PBEsol predicts that the (112̄0) rhombohedral In₂AuCoSb₂ surface (#166) (6.7 Å thick layer) has an electron work function of 4.49 eV. r2SCAN predicts that the (110) tetragonal MoNiCu₂ surface (#99) (5.5 Å thick layer) has an electron work function of 4.45 eV. PBEsol predicts that the (101) tetragonal ZrNb₄Mn₅ surface (#123) (11.9 Å thick layer) has an electron work function of 3.91 eV. r2SCAN predicts that the (001) orthorhombic Mg₅In₆Al surface (#71) (20.4 Å thick layer) has an electron work function of 3.95 eV.